Calculated properties

| Formula | Symmetry | Case | Method | Remark | Result |
|---|---|---|---|---|---|
| ZrSiO4 | I41/amd | Ru migration by the interstitial mechanism, path: the lowest for long-range travel, charge +1 | r2SCAN | a change of spin could lower the barrier; not checked against measurements | diffusion energy barrier 1.33 eV |
| alpha-quartz SiO2 | - | Al_Si–S_O, charge +1, C1 symmetry, atom: the defect's Al, with 4 O as neighbours | PBEsol at r²SCAN's lattice | the structure may be metastable in r2SCAN | highest single-atom vibrational wavenumber with all other atoms frozen 632 cm^-1 |
| cation–anion codoped Pca2₁ Hf0.5Zr0.5O2 (Al on 6.25% of cation sites, F on 3.12% of anion sites) | - | fully relaxed, one Hf15Zr15Al2O62F2 SQS, lowest unconstrained polarization switching pathway found for 32 f.u. | r²SCAN+rVV10 | - | transition-state cell volume normalized per cation site 33.47 Å^3; computed bandgap (at the transition state) 4.48 eV |
| wurtzite GaN | P63mc | Sc on Ga's site next to interstitial Be, charge +2 | r2SCAN | such values missed their lab check | initial-state N 1s BE shift vs. pristine bulk (one atom, 0.3 Å from defect center) 1.06 eV; N 1s ΔBE (initial state, defective minus perfect crystal, 2-atom average at 3.0 Å from the defect center) 1.42 eV; initial-state N 1s BE shift vs. pristine bulk (one atom, 3.1 Å from defect center) 0.31 eV; initial-state N 1s core-level binding energy shift relative to the pristine crystal, averaged over 2 atoms at 3.3 Å from the defect center (lower value of 2 inequivalent site types at that distance) 0.23 eV; initial-state N 1s core-level binding energy shift relative to the pristine crystal for an atom 3.3 Å from the defect center (higher value of 2 inequivalent site types at that distance) 0.79 eV; initial-state N 1s BE shift vs. pristine bulk (one atom, 4.5 Å from defect center) 0.78 eV |
| amorphous Ga-Zn oxide (Ga:Zn = 5:1) | - | Zn atom (bonded to 4 O and 1 H; to 4 O without the defect; 1.72 Å from the defect) at an O vacancy with one H 2.4 Å away (charge -1; as H on metal; the missing O was bonded to 3 Ga; the metals nearest to the vacant site are Ga at 1.5 Å, Ga at 1.7 Å, Ga at 2.1 Å, Ga at 3.1 Å and Zn at 3.4 Å) | r2SCAN | not checked against measurements; a learned potential made the glass; metals trap two of the electrons; without the cell's charged background, about 0.2 eV higher per unit of positive charge; with the core hole its sign may differ | Zn 1s binding energy shift without final-state effects, relative to the Zn average in the defect-free film 0.29 eV; defect-induced initial-state shift in the Zn 1s binding energy of the same atom -0.11 eV |
| Si(100)-(2×1), with one F on each dimer atom | - | C atom (bonded to 3 H and N; C-N 1.45 Å; one of 6 alike) of intact adsorbed Sn(NMe2)4, coverage 0.85 per nm² | HSE06 ΔSCF on r²SCAN+rVV10 geometries | its lab check passed, but had no case like this; at best metastable, as a reacted form is lower | BE(C 1s) relative to E_vac of the surface prior to adsorption (single-line experimental calibration) 291.91 eV |
| the reaction 5 HfBr4(g) + 8 SiHCl3(g) + 10 H2(g) → Hf5Si4(s) + 4 SiCl4(g) + 20 HBr(g) + 8 HCl(g) | - | - | RPBE//rev-vdW-DF2 | this method missed its lab check, putting depositions too far uphill | E_elec(products) − E_elec(reactants) 26.70 eV; ΔG at 200 °C with each gas at 1 bar 20.93 eV; ΔG at 300 °C with each gas at 1 bar 19.80 eV; ΔG at 400 °C with each gas at 1 bar 18.70 eV |
| wurtzite AlN | P6_3mc, No. 186 | Li_Al–Mg_Al, minimum-energy configuration at every charge state | r2SCAN | the spin is unsure; its two charges lie on unlike sites or axes; not checked against measurements | (0/-1) CTL above the VBM 0.51 eV; pressure derivative of the (0/-1) level position above the valence-band maximum -1 meV/GPa; ∂(E_CBM − ε(0/-1))/∂P 43 meV/GPa |
| Hf(NH2)(HF)F(ads) → Hf(NH2)F(ads) + HF(ads) on mixed-terminated (Hf/N) HfN(100) | - | - | rev-vdW-DF2 | this method missed its lab check; freeing the products takes more than this barrier; a reactant or product has no intact minimum | Ea from the adsorbed reactant 0.23 eV |
| bare monoclinic-phase HfO2 (-111) substrate | - | C atom (in C2H6N; bonded to 3 H and N; one of 2 alike) of the adsorbed product of the step Sn(NMe2)4 → Sn(NMe2)3* + NMe2*, surface coverage 0.76 nm⁻² | r²SCAN on r²SCAN+rVV10 geometries | the product may have lower forms | ground-state QTAIM charge of C 0.42 e; final-state partial charge on C from Bader analysis, including the charge of the core hole -0.73 e; adsorbate's uptake of Bader electrons in response to core ionisation (overstates the charge transfer) 0.19; spread of the C 1s initial-state shifts across like atoms (highest minus lowest) 0.29 eV |
| BaTiO3 in the perovskite structure with 4 Bi and 4 Sc substituting for Ba and Ti, respectively, per 8 f.u. | - | unstressed Cc phase, one quasi-random configuration, a ≤ b ≤ c in the pseudocubic frame | PBEsol on r²SCAN+rVV10 geometries | this method missed its lab check | high-frequency dielectric constant along a 5.76; bb component of the electronic dielectric tensor 5.76; high-frequency dielectric constant along c 5.36 |
| Ru(0001) with one fcc-bound H atom per top-layer Ru atom | - | N atom (in a molecule with no bond to the surface; bonded to 2 C and Si) of intact adsorbed SiMe3(NMe2), surface coverage 0.99 nm⁻² | r²SCAN ΔSCF on r²SCAN+rVV10 geometries | not checked against measurements; the hole is probably overscreened in this small cell | core-level N 1s binding-energy shift (relative to N bonded to 2 C and Si in gaseous SiMe3(NMe2), after adding the adsorbate-free surface's work function) -0.89 eV; N 1s XPS shift, final-state part (ref. N bonded to 2 C and 1 Si in SiMe3(NMe2) gas, Φ of adsorbate-free surface added) -1.75 eV |
| unmodified tantalum (110) | - | ordered monolayer of the phosphonic acid C2H7O3P (R-PO(OH)2 → RPO3H* + ½ H2, R = ethyl), 4.35 molecules per square nanometre, with 1 in the computational cell | rev-vdW-DF2 | - | mean number of adsorbate–substrate bonds 2 per molecule; mean bond length between adsorbate O and surface Ta 2.13 Å |
| cubic Y2O3 | Ia-3, No. 206 | Ge_Y–H_i, charge -1, spin 1/2, on the Y site with 6 O at a mean 2.28 Å, about C1 symmetry, nucleus: O with 3 Y at 2.19 to 2.21 Å, 3.01 Å from the atom with the most spin | PBEsol on HSE06 geometries | this charge is never the stable one | isotropic ¹⁷O HFCC -6.92 MHz; anisotropic part b of the ¹⁷O hyperfine interaction (A∥ = a_iso + 2b) -2.40 MHz; e²qQ/h for ¹⁷O -0.62 MHz; ∫(ρ↑ − ρ↓) dV over the atom's Voronoi cell 0.018 electrons |
| amorphous oxide of Ga and Zn in the atomic ratio 1:2 | - | Zn atom (bonded to 4 O; 3.76 Å from the defect) at an O vacancy (charge 0; the missing O was bonded to 1 Ga and 3 Zn; nearest metals Zn at 1.4 Å, Ga at 1.7 Å, Zn at 2.5 Å, Zn at 2.7 Å and Zn at 2.8 Å) | LAK on r²SCAN geometries | such values missed their lab check; a learned potential made the glass | ⁶⁷Zn quadrupolar coupling constant C_Q 17.8 MHz |
| beta-Ga2O3 | C2/m, No. 12 | Ca_Ga–Va_O, charge +3, spin 1, on the Ga site with 4 O at a mean 1.84 Å and the O site with 3 Ga at a mean 1.91 Å, about C1 symmetry, nucleus: Ga with 6 O at 1.92 to 2.07 Å, 2.07 Å from the atom with the most spin, mean of 2 alike | HSE06 | the isotropic part lacks core polarization | ⁶⁹Ga principal hyperfine coupling constant (smallest in magnitude) -22.9 MHz; ⁶⁹Ga A-tensor eigenvalue of intermediate magnitude -23.3 MHz; largest-magnitude principal value of the ⁶⁹Ga hyperfine tensor -23.7 MHz |